DFT results

HISS+SOC predicts that YTi2Ge4 (Immm) has a calculated energy band gap of 0.00 eV.
GW (G₀W₀@HSE06) predicts that ScGe2InTe5 (P3m1) (at the lattice parameters of ScGe2BiTe5) has a calculated energy band gap of 0.43 eV.
GGA-PBEsol gives ordered Ta0.75Nb0.25Co2Ga (Pm-3m) (↑↓↑↓ spin stacking of (111) planes) a calculated energy band gap of 0.00 eV.
HSE06+D3 gives Ge2S3H2 (R-3) a calculated energy band gap of 3.69 eV.
PBEsol+SOC predicts that CaBi2O4 (Fd-3m) has a calculated energy band gap of 1.43 eV.
optB88-vdW gives C2H6IAs (Pbca) a calculated energy band gap of 2.65 eV.
GW (G₀W₀@r²SCAN) gives PdSnS (Pca2_1) a calculated energy band gap of 0.52 eV.
rSCAN predicts that CdPt2Al (P4/mmm) (at the lattice parameters of MgPt2Al) has a calculated energy band gap of 0.00 eV.
evGW@r²SCAN predicts that Cd2Be3S3Se2 (Imm2) has a calculated energy band gap of 3.28 eV.
r²SCAN gives C6HBr2N3O6 (C2) (at 1.5 GPa) a calculated energy band gap of 2.61 eV.
ωB97X predicts that CBr3F3Ge (C2/m) (at 2 GPa) has a calculated energy band gap of 9.61 eV.
MN12-SX predicts that AgCu (P4/mmm) (+2% uniaxial strain along [100], other dimensions held) has a calculated energy band gap of 0.00 eV.
r²SCAN gives Ag2HfSe3 (C2/m) (at 1 GPa) a calculated energy band gap of 0.98 eV.
HSE gives K2PdHg2Cl8 (C2/m) ((100) plane strained biaxially by +3%, remaining dimensions unchanged) a calculated energy band gap of 3.53 eV.
SOGGA11 gives C14H22CuN4 (P-1) (at 1 GPa) a calculated energy band gap of 0.82 eV.
HSE predicts that ordered Cd0.75Mg0.25S0.75Te0.25 (P3m1) (at 4 GPa) has a calculated energy band gap of 1.13 eV.
HSE predicts that MnNi2In3 (P4/mmm) (at 3 GPa) has a calculated energy band gap of 0.00 eV.
HSE gives LaCu3Al2 (P6/mmm) a calculated energy band gap of 0.00 eV.
PBEsol+D3(BJ) predicts that Ba3Bi4O9 (R32) has a calculated energy band gap of 1.55 eV.
DSH predicts that HgMg4S5 (I-4) has a calculated energy band gap of 4.13 eV.
HSE gives HfPd4Zn (F-43m) a calculated energy band gap of 0.00 eV.
TPSSh predicts that Al8N4AsP3 (Cm) has a calculated energy band gap of 0.60 eV.
r²SCAN+rVV10 predicts that C14H8Se2 (P2_1/c) (under biaxial strain of +1% in the (100) plane) has a calculated energy band gap of 2.55 eV.
optB88-vdW predicts that Sc3Sb2Se (Immm) has a calculated energy band gap of 0.00 eV.
r²SCAN predicts that ordered Hf2.5Zr0.5ZnO (Amm2) (at 16 GPa) has a calculated energy band gap of 0.00 eV.
OFR2 predicts that Pt8Al (I4/mmm) has a calculated energy band gap of 0.00 eV.
HSE gives CaRuCuSi2 (I-4m2) (-1% biaxial strain in the (001) plane) a calculated energy band gap of 0.00 eV.
r²SCAN+rVV10 predicts that Ag2Sb2MnTe6 (C2/m) has a calculated energy band gap of 0.00 eV.
WC gives CoCu2 (P-3m1) a calculated energy band gap of 0.00 eV.
HSE predicts that zinc-blende beryllium sulfide (F-43m) ((111) plane strained biaxially by +1.5%, remaining dimensions unchanged) has a calculated energy band gap of 4.07 eV. In experiments on unstrained BeS (F-43m), the band gap is 5.5 eV.
GGA-PBEsol gives zinc metagermanate ilmenite a calculated energy band gap of 2.33 eV.
PBEsol+DMFT gives Sr2Li2CoO2Se2 (I4/mmm) a calculated energy band gap of 2.60 eV.